Relaxed structures from a DFT study of interstitial He at the threading edge (a-type) dislocation in SiC (P63mc)

They can include metastable forms and reference structures, such as a clean host or a free molecule. Learned potentials proposed many of the starting structures, and made any amorphous part.

The defect in the dipole's cell (C240HeSi240), relaxed in r2SCAN:
481
Lattice="13.9724 -16.1839 0.0157 16.7774 16.1839 -0.0009 0 0 10.0766" pbc="T T T"
Si 19.754 -5.739 0.012
Si 3.008 -3.272 0.007
Si 8.902 -3.33 0.009
Si 11.851 -3.198 0.008
Si 9.941 -0.523 0.006
Si 16.008 -0.382 0.007
Si 26.505 -0.405 0.013
Si 23.352 -0.296 0.012
Si 4.05 2.11 0.011
Si 7.647 2.099 0.023
Si 9.008 4.913 0.001
Si 21.185 5.195 0.008
Si 16.812 13.045 0.001
Si 13.748 13.078 -0.001
Si 4.804 -0.774 0.077
Si 7.108 -0.802 0.112
Si 19.124 -0.251 0.08
He 21.204 0.387 1.387
C 5.957 -3.475 1.85
C 19.711 2.6 1.842
C 14.847 -13.965 1.9
C 10.431 -11.252 1.891
C 13.498 -11.274 1.899
C 16.631 -11.31 1.908
C 9.004 -8.59 1.884
C 12.04 -8.605 1.893
C 15.119 -8.588 1.901
C 18.236 -8.562 1.907
C 21.333 -8.541 1.91
C 7.485 -6.01 1.877
C 10.505 -5.961 1.887
C 13.53 -5.905 1.895
C 16.618 -5.843 1.899
C 22.905 -5.772 1.905
C 19.763 -5.722 1.913
C 8.905 -3.363 1.885
C 3.022 -3.266 1.888
C 11.849 -3.224 1.896
C 14.88 -3.167 1.897
C 18.015 -3.053 1.904
C 24.623 -3.085 1.91
C 21.403 -2.962 1.894
C 7.287 -0.757 1.938
C 4.673 -0.684 1.927
C 1.836 -0.493 1.876
C 10.022 -0.544 1.885
C 12.949 -0.455 1.888
C 15.938 -0.396 1.89
C 26.545 -0.414 1.901
C 29.596 -0.444 1.899
C 23.457 -0.328 1.905
C 18.895 -0.142 1.889
C 4.109 2.097 1.897
C 7.505 2.058 1.904
C 10.772 2.215 1.893
C 13.874 2.299 1.881
C 25.489 2.301 1.886
C 28.516 2.251 1.894
C 16.849 2.401 1.864
C 22.61 2.512 1.859
C 5.82 4.816 1.894
C 8.976 4.886 1.901
C 12.101 4.973 1.89
C 15.153 5.039 1.881
C 24.209 5.04 1.876
C 18.142 5.122 1.87
C 21.182 5.137 1.882
C 22.726 7.649 1.879
C 10.472 7.667 1.893
C 13.562 7.697 1.887
C 16.607 7.722 1.882
C 19.65 7.693 1.879
C 21.2 10.215 1.875
C 18.177 10.33 1.883
C 12.058 10.382 1.89
C 15.138 10.378 1.886
C 16.819 13.031 1.888
C 13.768 13.062 1.889
Si 13.213 -14.859 2.528
Si 11.923 -12.161 2.527
Si 15.021 -12.182 2.524
Si 10.502 -9.492 2.526
Si 13.568 -9.493 2.527
Si 16.673 -9.491 2.527
Si 19.789 -9.508 2.526
Si 9.003 -6.857 2.524
Si 5.948 -6.819 2.523
Si 12.03 -6.838 2.525
Si 15.096 -6.785 2.525
Si 18.215 -6.708 2.527
Si 21.326 -6.681 2.533
Si 4.449 -4.251 2.516
Si 7.454 -4.295 2.516
Si 10.42 -4.211 2.522
Si 13.409 -4.12 2.523
Si 16.508 -4.032 2.523
Si 26.146 -4.013 2.536
Si 19.719 -3.839 2.544
Si 5.972 -1.775 2.512
Si 8.719 -1.619 2.522
Si 3.189 -1.506 2.534
Si 11.557 -1.438 2.519
Si 14.534 -1.376 2.51
Si 24.938 -1.304 2.542
Si 28.013 -1.347 2.534
Si 17.635 -1.244 2.489
Si 5.719 0.97 2.47
Si 9.283 1.178 2.505
Si 2.373 1.255 2.506
Si 12.433 1.319 2.511
Si 15.467 1.387 2.502
Si 23.928 1.444 2.541
Si 26.928 1.357 2.53
Si 18.393 1.508 2.477
Si 4.211 3.914 2.501
Si 7.42 3.895 2.501
Si 10.591 4.018 2.51
Si 13.679 4.088 2.512
Si 25.654 4.072 2.525
Si 16.692 4.158 2.506
Si 19.658 4.312 2.523
Si 22.68 4.254 2.529
Si 8.929 6.722 2.517
Si 12.036 6.774 2.517
Si 15.099 6.81 2.516
Si 24.241 6.772 2.524
Si 18.122 6.851 2.52
Si 21.182 6.852 2.524
Si 19.665 9.416 2.522
Si 10.486 9.483 2.52
Si 13.589 9.482 2.518
Si 16.639 9.474 2.52
Si 15.26 12.147 2.52
Si 18.268 12.079 2.522
Si 17.066 14.805 2.517
Si 22.985 -3.963 2.55
Si 22.017 -1.353 2.69
Si 21.127 1.978 2.7
C 5.955 -1.864 4.328
C 13.262 -14.865 4.428
C 11.945 -12.169 4.422
C 15.038 -12.186 4.425
C 10.509 -9.501 4.417
C 13.576 -9.5 4.422
C 16.678 -9.493 4.429
C 19.792 -9.522 4.435
C 9.005 -6.87 4.407
C 5.945 -6.829 4.403
C 12.029 -6.85 4.416
C 15.092 -6.792 4.425
C 18.217 -6.714 4.435
C 21.328 -6.692 4.44
C 4.443 -4.279 4.388
C 7.454 -4.326 4.392
C 10.415 -4.238 4.405
C 13.387 -4.135 4.419
C 16.489 -4.043 4.429
C 26.168 -4.02 4.436
C 19.732 -3.827 4.446
C 8.748 -1.697 4.401
C 3.234 -1.527 4.408
C 11.519 -1.466 4.414
C 14.488 -1.403 4.409
C 28.069 -1.359 4.427
C 17.566 -1.303 4.392
C 21.999 -1.291 4.422
C 24.998 -1.307 4.43
C 5.659 1.054 4.416
C 9.256 1.177 4.422
C 2.41 1.259 4.417
C 12.379 1.308 4.417
C 26.979 1.347 4.422
C 15.406 1.379 4.409
C 23.979 1.425 4.418
C 18.311 1.578 4.391
C 21.133 1.68 4.4
C 4.214 3.923 4.412
C 7.411 3.868 4.415
C 10.577 4.006 4.415
C 13.66 4.074 4.412
C 25.667 4.061 4.418
C 16.673 4.161 4.405
C 22.681 4.227 4.407
C 19.653 4.288 4.402
C 8.923 6.707 4.42
C 12.033 6.761 4.416
C 15.095 6.803 4.411
C 18.118 6.843 4.403
C 21.179 6.842 4.4
C 24.242 6.765 4.408
C 19.663 9.405 4.399
C 10.493 9.467 4.423
C 13.597 9.474 4.415
C 16.646 9.467 4.407
C 15.286 12.137 4.412
C 18.287 12.068 4.401
C 17.119 14.789 4.413
C 22.989 -3.986 4.46
Si 14.879 -13.971 5.048
Si 10.444 -11.261 5.046
Si 13.513 -11.282 5.045
Si 16.637 -11.315 5.041
Si 9.004 -8.599 5.045
Si 12.043 -8.615 5.045
Si 15.119 -8.594 5.044
Si 18.237 -8.572 5.046
Si 21.332 -8.554 5.049
Si 7.481 -6.029 5.043
Si 10.499 -5.978 5.044
Si 13.52 -5.916 5.044
Si 16.61 -5.85 5.045
Si 19.764 -5.734 5.046
Si 5.953 -3.52 5.047
Si 8.895 -3.42 5.049
Si 3.047 -3.281 5.036
Si 11.82 -3.241 5.042
Si 14.849 -3.178 5.041
Si 17.994 -3.064 5.046
Si 4.789 -0.701 5.002
Si 12.889 -0.469 5.046
Si 15.858 -0.383 5.041
Si 26.61 -0.424 5.05
Si 23.513 -0.342 5.035
Si 7.495 2.016 5.039
Si 4.108 2.111 5.023
Si 10.746 2.208 5.038
Si 28.553 2.241 5.049
Si 13.834 2.286 5.039
Si 25.524 2.289 5.05
Si 16.792 2.41 5.044
Si 22.607 2.471 5.04
Si 19.724 2.553 5.041
Si 5.819 4.804 5.031
Si 8.967 4.863 5.028
Si 12.091 4.96 5.034
Si 15.14 5.031 5.036
Si 24.208 5.03 5.047
Si 18.141 5.111 5.041
Si 21.178 5.119 5.033
Si 22.722 7.638 5.041
Si 10.474 7.652 5.035
Si 13.564 7.69 5.036
Si 16.609 7.716 5.038
Si 19.649 7.685 5.038
Si 21.198 10.201 5.041
Si 18.187 10.323 5.037
Si 12.071 10.375 5.038
Si 15.152 10.371 5.038
Si 16.852 13.023 5.037
Si 13.804 13.056 5.036
Si 22.917 -5.789 5.058
Si 24.651 -3.085 5.051
Si 21.444 -2.946 5.072
Si 7.264 -1.019 5.098
Si 9.955 -0.561 5.064
Si 1.915 -0.503 5.058
Si 29.661 -0.453 5.055
Si 18.661 -0.066 5.08
C 14.867 -13.966 6.942
C 13.505 -11.27 6.935
C 16.629 -11.306 6.937
C 10.441 -11.247 6.932
C 9.008 -8.576 6.925
C 12.042 -8.596 6.932
C 15.118 -8.585 6.937
C 18.236 -8.575 6.945
C 21.334 -8.55 6.948
C 7.486 -5.997 6.917
C 10.496 -5.945 6.926
C 13.523 -5.897 6.934
C 16.615 -5.846 6.942
C 19.754 -5.741 6.947
C 5.953 -3.498 6.908
C 3.04 -3.279 6.905
C 8.87 -3.349 6.915
C 11.814 -3.218 6.926
C 14.86 -3.163 6.932
C 18.004 -3.067 6.942
C 24.603 -3.066 6.949
C 5.13 -0.784 6.876
C 6.769 -0.807 6.89
C 2.037 -0.508 6.94
C 9.801 -0.548 6.94
C 12.862 -0.464 6.931
C 15.898 -0.407 6.921
C 26.606 -0.418 6.941
C 29.682 -0.45 6.943
C 18.943 -0.307 6.87
C 23.561 -0.336 6.917
C 4.107 2.115 6.926
C 7.582 2.09 6.936
C 10.791 2.23 6.933
C 28.544 2.248 6.938
C 13.87 2.296 6.929
C 25.521 2.303 6.935
C 16.858 2.375 6.924
C 19.737 2.586 6.9
C 22.632 2.552 6.899
C 5.83 4.797 6.933
C 8.993 4.9 6.924
C 12.108 4.984 6.926
C 15.161 5.037 6.923
C 18.154 5.124 6.918
C 24.211 5.059 6.924
C 21.182 5.177 6.901
C 10.471 7.678 6.931
C 13.566 7.705 6.927
C 16.612 7.729 6.92
C 19.647 7.712 6.914
C 22.725 7.672 6.917
C 21.197 10.224 6.913
C 18.182 10.339 6.916
C 12.056 10.395 6.932
C 15.146 10.386 6.925
C 16.848 13.034 6.92
C 13.781 13.067 6.926
C 22.885 -5.747 6.958
C 21.32 -2.885 6.969
Si 4.578 -2.492 7.547
Si 22.331 0.848 7.529
Si 20.114 0.9 7.536
Si 21.194 3.483 7.548
Si 16.522 -13.109 7.57
Si 13.358 -13.048 7.569
Si 11.992 -10.368 7.566
Si 15.083 -10.388 7.566
Si 18.229 -10.43 7.567
Si 8.968 -10.311 7.566
Si 7.491 -7.711 7.564
Si 10.524 -7.701 7.565
Si 13.569 -7.688 7.565
Si 16.663 -7.668 7.566
Si 19.777 -7.61 7.568
Si 5.957 -5.181 7.564
Si 8.963 -5.094 7.568
Si 11.969 -5.002 7.563
Si 15.025 -4.963 7.563
Si 18.136 -4.885 7.564
Si 24.49 -4.868 7.569
Si 21.316 -4.78 7.573
Si 7.341 -2.545 7.57
Si 10.245 -2.329 7.564
Si 13.255 -2.254 7.561
Si 16.329 -2.196 7.562
Si 26.257 -2.191 7.569
Si 19.518 -2.073 7.555
Si 23.08 -2.081 7.569
Si 3.756 0.341 7.567
Si 8.085 0.338 7.586
Si 0.562 0.447 7.561
Si 11.227 0.454 7.568
Si 14.281 0.518 7.566
Si 25.161 0.537 7.568
Si 28.212 0.48 7.572
Si 17.271 0.616 7.567
Si 5.838 2.927 7.569
Si 9.122 3.092 7.557
Si 12.274 3.194 7.559
Si 27.074 3.173 7.569
Si 15.311 3.263 7.563
Si 24.132 3.327 7.562
Si 18.248 3.394 7.559
Si 7.387 5.774 7.554
Si 10.519 5.859 7.555
Si 13.611 5.92 7.556
Si 16.638 5.979 7.559
Si 19.658 5.997 7.559
Si 22.716 5.959 7.562
Si 21.189 8.512 7.56
Si 8.906 8.59 7.558
Si 12.02 8.596 7.556
Si 15.096 8.616 7.557
Si 18.141 8.596 7.557
Si 19.728 11.161 7.557
Si 13.634 11.287 7.556
Si 16.704 11.265 7.556
Si 18.424 13.903 7.556
Si 15.382 13.961 7.555
C 8.957 -10.306 9.447
C 7.494 -7.696 9.443
C 5.962 -5.151 9.435
C 8.981 -5.076 9.45
C 4.521 -2.478 9.429
C 7.399 -2.503 9.436
C 3.566 0.37 9.435
C 8.281 0.377 9.442
C 11.336 0.477 9.449
C 17.427 0.616 9.431
C 20.391 0.89 9.414
C 22.039 0.859 9.416
C 15.356 3.278 9.442
C 24.098 3.328 9.436
C 18.288 3.395 9.425
C 21.198 3.533 9.414
C 16.65 5.983 9.442
C 19.662 6.014 9.438
C 22.72 5.976 9.439
C 21.194 8.524 9.441
C 15.094 8.623 9.449
C 18.138 8.603 9.445
C 19.714 11.166 9.446
C 16.687 11.275 9.45
C 18.373 13.915 9.447
C 14.435 -15.724 9.46
C 16.493 -13.1 9.473
C 13.32 -13.037 9.464
C 11.978 -10.359 9.458
C 15.073 -10.38 9.467
C 18.229 -10.43 9.474
C 10.525 -7.692 9.453
C 13.57 -7.678 9.461
C 16.667 -7.662 9.467
C 19.777 -7.6 9.475
C 22.878 -7.587 9.476
C 11.985 -4.985 9.458
C 15.042 -4.949 9.461
C 18.149 -4.872 9.467
C 24.477 -4.86 9.472
C 21.316 -4.779 9.478
C 10.296 -2.304 9.453
C 13.307 -2.236 9.458
C 16.381 -2.179 9.463
C 26.21 -2.185 9.47
C 19.573 -2.055 9.48
C 23.03 -2.087 9.474
C 14.378 0.535 9.452
C 28.128 0.49 9.464
C 25.034 0.55 9.465
C 5.842 2.887 9.467
C 9.155 3.109 9.465
C 12.315 3.21 9.455
C 27.036 3.185 9.455
C 7.389 5.776 9.461
C 10.53 5.871 9.458
C 13.624 5.931 9.45
C 12.018 8.605 9.455
C 13.616 11.295 9.452
C 15.333 13.969 9.45
Si 14.816 -13.961 10.087
Si 13.485 -11.263 10.085
Si 16.612 -11.301 10.088
Si 10.421 -11.237 10.083
Si 9 -8.569 10.082
Si 12.037 -8.588 10.083
Si 15.114 -8.578 10.084
Si 18.234 -8.569 10.085
Si 21.333 -8.542 10.088
Si 7.486 -5.975 10.082
Si 10.505 -5.937 10.083
Si 13.534 -5.884 10.082
Si 16.625 -5.834 10.081
Si 22.885 -5.742 10.083
Si 5.953 -3.435 10.065
Si 14.897 -3.144 10.082
Si 24.578 -3.055 10.088
Si 18.039 -3.046 10.083
Si 21.323 -2.911 10.07
Si 1.905 -0.496 10.07
Si 12.953 -0.444 10.081
Si 29.597 -0.44 10.089
Si 10.846 2.243 10.078
Si 13.928 2.311 10.073
Si 25.464 2.314 10.083
Si 28.492 2.256 10.086
Si 16.923 2.382 10.065
Si 22.564 2.538 10.059
Si 19.812 2.571 10.052
Si 5.829 4.796 10.071
Si 12.127 4.996 10.075
Si 15.181 5.047 10.073
Si 18.178 5.124 10.072
Si 24.191 5.057 10.076
Si 10.477 7.686 10.074
Si 13.57 7.714 10.074
Si 16.616 7.732 10.076
Si 19.651 7.725 10.079
Si 22.729 7.683 10.08
Si 21.201 10.244 10.079
Si 18.172 10.343 10.078
Si 12.047 10.404 10.073
Si 15.135 10.394 10.075

The defect in the dipole's cell (C240HeSi240, charge +1, net moment 1 μB), relaxed in r2SCAN:
481
Lattice="13.9724 -16.1839 0.0157 16.7774 16.1839 -0.0009 0 0 10.0766" pbc="T T T"
Si 3.009 -3.275 0.006
Si 8.898 -3.332 0.01
Si 11.844 -3.2 0.01
Si 14.887 -3.146 0.009
Si 9.936 -0.522 0.008
Si 12.945 -0.444 0.008
Si 15.999 -0.385 0.015
Si 4.053 2.112 0.012
Si 7.645 2.103 0.025
Si 10.84 2.246 0.005
Si 9.006 4.92 0.003
Si 21.188 5.185 0.007
Si 16.816 13.042 0
Si 4.803 -0.775 0.077
Si 7.106 -0.802 0.112
Si 19.153 -0.261 0.067
C 5.956 -3.478 1.849
C 14.853 -13.965 1.899
C 10.434 -11.253 1.888
C 13.501 -11.274 1.897
C 16.633 -11.307 1.908
C 8.998 -8.601 1.883
C 12.039 -8.606 1.892
C 15.118 -8.586 1.901
C 18.236 -8.554 1.908
C 21.333 -8.527 1.91
C 7.482 -6.016 1.876
C 10.501 -5.966 1.888
C 13.527 -5.905 1.896
C 16.615 -5.84 1.9
C 19.762 -5.705 1.913
C 22.898 -5.74 1.903
C 8.902 -3.365 1.886
C 3.023 -3.271 1.887
C 11.845 -3.224 1.898
C 14.877 -3.164 1.902
C 24.627 -3.074 1.902
C 18.007 -3.047 1.911
C 21.392 -2.899 1.886
C 7.287 -0.756 1.939
C 4.673 -0.685 1.927
C 1.839 -0.495 1.875
C 10.022 -0.542 1.887
C 12.955 -0.454 1.893
C 15.956 -0.389 1.901
C 26.549 -0.412 1.895
C 29.6 -0.445 1.896
C 23.477 -0.306 1.882
C 18.922 -0.142 1.893
C 4.113 2.098 1.898
C 7.505 2.062 1.906
C 10.769 2.218 1.896
C 13.87 2.3 1.888
C 25.505 2.305 1.877
C 28.525 2.251 1.89
C 16.843 2.398 1.873
C 22.602 2.468 1.851
C 19.724 2.568 1.851
C 5.821 4.824 1.894
C 8.975 4.895 1.903
C 12.099 4.979 1.894
C 15.155 5.036 1.886
C 24.197 5.018 1.875
C 18.155 5.101 1.877
C 21.183 5.12 1.88
C 22.724 7.638 1.877
C 10.468 7.681 1.893
C 13.563 7.698 1.888
C 16.612 7.712 1.884
C 19.653 7.682 1.879
C 21.2 10.208 1.874
C 18.179 10.323 1.883
C 12.059 10.388 1.887
C 15.141 10.374 1.885
C 16.822 13.028 1.886
C 13.772 13.061 1.886
Si 13.222 -14.86 2.526
Si 11.928 -12.161 2.524
Si 15.024 -12.182 2.524
Si 10.502 -9.494 2.524
Si 13.567 -9.494 2.526
Si 16.673 -9.488 2.527
Si 19.79 -9.5 2.527
Si 8.998 -6.864 2.523
Si 5.947 -6.828 2.522
Si 12.027 -6.84 2.525
Si 15.091 -6.786 2.526
Si 18.213 -6.702 2.528
Si 21.325 -6.665 2.53
Si 4.449 -4.257 2.515
Si 7.451 -4.3 2.516
Si 10.414 -4.215 2.523
Si 13.401 -4.121 2.526
Si 16.497 -4.037 2.528
Si 26.151 -4.009 2.531
Si 22.981 -3.918 2.532
Si 19.716 -3.825 2.538
Si 5.971 -1.778 2.512
Si 8.718 -1.62 2.523
Si 3.19 -1.509 2.534
Si 11.555 -1.439 2.523
Si 14.533 -1.378 2.519
Si 17.625 -1.26 2.515
Si 24.946 -1.305 2.531
Si 28.02 -1.348 2.529
Si 5.722 0.969 2.471
Si 9.277 1.18 2.507
Si 2.379 1.254 2.505
Si 12.425 1.322 2.516
Si 15.456 1.393 2.514
Si 26.942 1.359 2.523
Si 18.38 1.533 2.489
Si 23.956 1.453 2.522
Si 4.214 3.917 2.502
Si 7.419 3.9 2.502
Si 10.588 4.024 2.513
Si 13.675 4.093 2.517
Si 25.659 4.073 2.519
Si 16.693 4.162 2.514
Si 22.663 4.216 2.523
Si 19.678 4.28 2.523
Si 8.927 6.731 2.517
Si 12.034 6.782 2.518
Si 15.1 6.81 2.519
Si 18.129 6.837 2.52
Si 21.183 6.837 2.523
Si 24.234 6.756 2.521
Si 19.667 9.407 2.521
Si 10.483 9.501 2.516
Si 13.591 9.483 2.517
Si 16.643 9.467 2.52
Si 15.265 12.144 2.518
Si 18.271 12.073 2.521
Si 17.07 14.802 2.516
Si 21.912 -1.173 2.575
Si 21.126 1.738 2.607
He 19.963 -0.596 4.188
C 5.951 -1.868 4.328
C 13.271 -14.866 4.425
C 11.949 -12.17 4.419
C 15.042 -12.185 4.424
C 10.509 -9.504 4.415
C 13.576 -9.5 4.422
C 16.68 -9.49 4.429
C 19.792 -9.513 4.436
C 9 -6.877 4.406
C 12.025 -6.853 4.416
C 5.943 -6.84 4.402
C 15.088 -6.793 4.427
C 18.216 -6.705 4.435
C 21.326 -6.671 4.437
C 4.442 -4.287 4.387
C 7.451 -4.332 4.392
C 10.409 -4.242 4.406
C 13.378 -4.139 4.421
C 16.477 -4.048 4.432
C 26.173 -4.017 4.431
C 22.988 -3.933 4.444
C 19.725 -3.797 4.443
C 8.74 -1.699 4.402
C 3.233 -1.532 4.407
C 11.504 -1.468 4.416
C 14.453 -1.408 4.414
C 28.079 -1.361 4.422
C 17.496 -1.309 4.411
C 22.072 -1.283 4.375
C 25.018 -1.309 4.418
C 5.665 1.053 4.417
C 9.251 1.179 4.424
C 2.416 1.257 4.417
C 12.371 1.31 4.422
C 26.991 1.347 4.417
C 15.394 1.379 4.419
C 24.003 1.427 4.404
C 18.302 1.557 4.409
C 21.158 1.674 4.372
C 4.217 3.926 4.412
C 7.41 3.873 4.417
C 10.573 4.011 4.417
C 13.655 4.077 4.417
C 25.673 4.06 4.413
C 16.672 4.154 4.412
C 19.666 4.247 4.402
C 22.678 4.206 4.399
C 8.921 6.718 4.42
C 12.028 6.771 4.418
C 15.095 6.8 4.413
C 18.125 6.823 4.404
C 21.178 6.823 4.4
C 24.238 6.752 4.405
C 19.664 9.393 4.399
C 10.485 9.49 4.421
C 13.597 9.475 4.414
C 16.649 9.457 4.407
C 15.29 12.132 4.409
C 18.289 12.061 4.4
C 17.124 14.785 4.41
Si 14.886 -13.971 5.047
Si 10.45 -11.261 5.044
Si 13.517 -11.282 5.044
Si 16.64 -11.313 5.041
Si 9.002 -8.607 5.043
Si 12.042 -8.617 5.044
Si 15.118 -8.595 5.045
Si 18.236 -8.569 5.047
Si 21.33 -8.545 5.049
Si 7.477 -6.035 5.042
Si 10.493 -5.983 5.044
Si 13.514 -5.919 5.045
Si 16.602 -5.854 5.048
Si 19.758 -5.728 5.048
Si 5.95 -3.525 5.047
Si 8.888 -3.423 5.049
Si 3.048 -3.287 5.035
Si 11.81 -3.243 5.044
Si 14.832 -3.182 5.046
Si 24.67 -3.077 5.049
Si 4.786 -0.705 5.003
Si 26.631 -0.42 5.045
Si 23.576 -0.317 5.034
Si 7.491 2.018 5.04
Si 4.112 2.111 5.023
Si 10.737 2.212 5.041
Si 28.566 2.242 5.046
Si 13.819 2.29 5.046
Si 25.545 2.295 5.046
Si 22.628 2.46 5.035
Si 5.819 4.809 5.032
Si 8.963 4.87 5.029
Si 12.084 4.967 5.037
Si 15.137 5.031 5.042
Si 24.21 5.019 5.042
Si 18.149 5.091 5.044
Si 21.182 5.101 5.034
Si 22.72 7.628 5.04
Si 10.468 7.664 5.035
Si 13.563 7.691 5.038
Si 16.614 7.705 5.039
Si 19.652 7.674 5.039
Si 21.198 10.193 5.04
Si 18.19 10.316 5.036
Si 12.075 10.38 5.036
Si 15.157 10.366 5.037
Si 16.857 13.018 5.036
Si 13.813 13.054 5.033
Si 22.91 -5.765 5.053
Si 17.966 -3.067 5.058
Si 21.433 -2.944 5.076
Si 7.256 -1.02 5.098
Si 9.943 -0.561 5.066
Si 1.919 -0.505 5.057
Si 12.864 -0.469 5.051
Si 29.671 -0.453 5.053
Si 15.802 -0.39 5.052
Si 16.779 2.412 5.058
Si 19.733 2.516 5.056
Si 18.468 -0.056 5.184
C 14.872 -13.966 6.941
C 13.508 -11.27 6.934
C 16.631 -11.304 6.937
C 10.443 -11.248 6.929
C 9.006 -8.582 6.923
C 12.04 -8.597 6.931
C 15.116 -8.585 6.938
C 18.235 -8.569 6.945
C 21.332 -8.539 6.947
C 7.483 -6.003 6.916
C 10.492 -5.948 6.926
C 13.518 -5.898 6.935
C 16.61 -5.845 6.945
C 19.751 -5.73 6.947
C 5.951 -3.501 6.908
C 8.866 -3.352 6.915
C 3.041 -3.284 6.904
C 11.808 -3.219 6.928
C 14.851 -3.163 6.936
C 17.991 -3.067 6.948
C 24.609 -3.062 6.943
C 5.128 -0.785 6.876
C 6.765 -0.808 6.891
C 2.04 -0.51 6.939
C 9.793 -0.547 6.943
C 12.85 -0.463 6.936
C 29.688 -0.451 6.94
C 15.881 -0.403 6.935
C 26.614 -0.418 6.934
C 18.912 -0.307 6.91
C 23.569 -0.333 6.909
C 4.111 2.116 6.927
C 7.579 2.093 6.937
C 10.785 2.233 6.937
C 28.55 2.248 6.935
C 13.863 2.299 6.936
C 25.527 2.302 6.929
C 16.853 2.371 6.939
C 22.633 2.539 6.894
C 19.74 2.57 6.909
C 5.83 4.803 6.933
C 8.99 4.906 6.925
C 12.104 4.989 6.929
C 15.16 5.035 6.928
C 24.21 5.05 6.919
C 18.159 5.112 6.92
C 21.183 5.164 6.901
C 10.469 7.688 6.93
C 13.567 7.706 6.928
C 16.615 7.722 6.921
C 19.649 7.703 6.914
C 22.724 7.663 6.915
C 21.197 10.218 6.913
C 18.184 10.333 6.916
C 12.058 10.398 6.929
C 15.149 10.382 6.924
C 16.851 13.03 6.919
C 13.787 13.065 6.922
C 22.882 -5.728 6.952
C 21.314 -2.862 6.963
Si 4.577 -2.495 7.546
Si 22.333 0.839 7.532
Si 20.111 0.89 7.548
Si 16.526 -13.108 7.57
Si 13.364 -13.047 7.567
Si 11.994 -10.368 7.565
Si 15.085 -10.388 7.565
Si 18.229 -10.426 7.568
Si 8.968 -10.316 7.564
Si 7.489 -7.716 7.563
Si 10.521 -7.704 7.564
Si 13.566 -7.69 7.565
Si 16.659 -7.669 7.567
Si 19.775 -7.606 7.568
Si 22.877 -7.584 7.572
Si 5.956 -5.185 7.564
Si 8.959 -5.097 7.568
Si 11.962 -5.005 7.564
Si 15.017 -4.965 7.566
Si 18.127 -4.886 7.568
Si 24.495 -4.863 7.566
Si 21.312 -4.773 7.572
Si 7.338 -2.546 7.57
Si 10.237 -2.329 7.566
Si 13.243 -2.254 7.565
Si 16.313 -2.198 7.57
Si 26.268 -2.19 7.565
Si 19.5 -2.077 7.564
Si 23.09 -2.077 7.564
Si 3.758 0.342 7.567
Si 8.078 0.339 7.588
Si 0.568 0.447 7.56
Si 11.215 0.456 7.572
Si 14.263 0.522 7.575
Si 25.176 0.541 7.564
Si 28.222 0.481 7.569
Si 17.246 0.618 7.605
Si 5.838 2.931 7.57
Si 9.117 3.097 7.56
Si 12.265 3.198 7.564
Si 27.083 3.174 7.565
Si 15.304 3.265 7.572
Si 24.135 3.321 7.558
Si 18.249 3.388 7.567
Si 21.198 3.474 7.551
Si 7.386 5.78 7.555
Si 10.516 5.866 7.556
Si 13.609 5.921 7.56
Si 16.641 5.973 7.561
Si 19.661 5.99 7.56
Si 22.718 5.952 7.56
Si 21.19 8.507 7.56
Si 12.022 8.599 7.556
Si 15.1 8.612 7.557
Si 18.144 8.59 7.558
Si 19.729 11.156 7.556
Si 13.64 11.286 7.554
Si 16.708 11.262 7.555
Si 18.427 13.901 7.555
Si 15.389 13.96 7.553
C 8.955 -10.312 9.446
C 7.492 -7.701 9.442
C 5.961 -5.154 9.435
C 4.521 -2.479 9.429
C 7.397 -2.503 9.436
C 3.568 0.371 9.435
C 8.279 0.38 9.444
C 22.04 0.846 9.424
C 20.404 0.88 9.432
C 24.1 3.32 9.43
C 18.291 3.385 9.431
C 21.2 3.519 9.418
C 16.655 5.976 9.446
C 19.664 6.005 9.439
C 22.72 5.968 9.438
C 21.195 8.518 9.441
C 15.098 8.619 9.45
C 18.14 8.597 9.445
C 19.715 11.162 9.445
C 16.69 11.271 9.449
C 18.375 13.913 9.446
C 15.338 13.968 9.448
C 14.439 -15.724 9.459
C 16.496 -13.097 9.473
C 13.325 -13.037 9.461
C 11.979 -10.36 9.457
C 15.074 -10.379 9.467
C 18.229 -10.424 9.474
C 10.523 -7.696 9.452
C 13.568 -7.678 9.462
C 16.664 -7.658 9.469
C 19.775 -7.589 9.475
C 22.877 -7.574 9.475
C 8.977 -5.079 9.45
C 11.981 -4.986 9.459
C 15.037 -4.947 9.464
C 18.144 -4.867 9.471
C 24.48 -4.854 9.467
C 21.314 -4.765 9.475
C 10.292 -2.303 9.455
C 13.301 -2.236 9.461
C 16.374 -2.178 9.469
C 26.216 -2.184 9.465
C 19.568 -2.056 9.483
C 23.035 -2.081 9.466
C 11.333 0.479 9.453
C 14.375 0.535 9.461
C 28.134 0.49 9.46
C 17.429 0.611 9.463
C 25.043 0.551 9.456
C 5.843 2.892 9.468
C 9.153 3.115 9.467
C 12.312 3.213 9.46
C 27.042 3.184 9.45
C 15.354 3.276 9.452
C 7.388 5.786 9.462
C 10.529 5.879 9.46
C 13.625 5.931 9.453
C 12.02 8.608 9.454
C 13.621 11.295 9.45
Si 14.822 -13.96 10.086
Si 13.487 -11.263 10.084
Si 16.614 -11.299 10.088
Si 10.424 -11.238 10.081
Si 8.998 -8.575 10.081
Si 12.035 -8.589 10.082
Si 15.112 -8.578 10.084
Si 18.233 -8.565 10.086
Si 21.332 -8.533 10.088
Si 7.483 -5.98 10.081
Si 10.5 -5.94 10.083
Si 13.528 -5.886 10.083
Si 16.618 -5.835 10.082
Si 19.751 -5.732 10.088
Si 22.887 -5.73 10.08
Si 5.952 -3.437 10.065
Si 24.586 -3.051 10.079
Si 18.027 -3.047 10.085
Si 21.325 -2.902 10.062
Si 1.908 -0.497 10.069
Si 26.515 -0.404 10.082
Si 29.604 -0.441 10.086
Si 23.363 -0.29 10.075
Si 13.921 2.313 10.08
Si 25.474 2.316 10.074
Si 28.5 2.257 10.082
Si 16.919 2.386 10.075
Si 22.571 2.525 10.057
Si 19.814 2.561 10.061
Si 5.829 4.802 10.072
Si 12.125 5.001 10.078
Si 15.181 5.048 10.078
Si 24.191 5.049 10.075
Si 18.183 5.118 10.077
Si 10.476 7.695 10.073
Si 13.572 7.715 10.075
Si 16.62 7.728 10.077
Si 19.653 7.719 10.079
Si 22.729 7.676 10.079
Si 21.202 10.24 10.078
Si 18.175 10.339 10.078
Si 12.052 10.407 10.07
Si 15.139 10.391 10.074
Si 13.755 13.077 10.072
